Simulation summary

bare, distorted (100) surface of cubic TaN, surface Ta atom (bonded to 5 N, and to O of the adsorbate; 0.5 Å below the adsorbate-free surface's top heavy atom) beside reacted acetic acid (split into C2H3O (on Ta) and OH (on Ta)), surface concentration Γ = 0.65 nm⁻²; r2SCAN ΔSCF on r2SCAN+rVV10 geometries (remark: its lab check passed, but had no case like this; the thin slab distorts; the surface is metastable, as it has a lower form; the slab is probably too thin, so it may be 0.4 eV off; its calibration, in a metal, may not carry over; other products may be lower); EB(Ta 4f7/2) (EF = 0, calibrated to one experimental line): 24.44 eV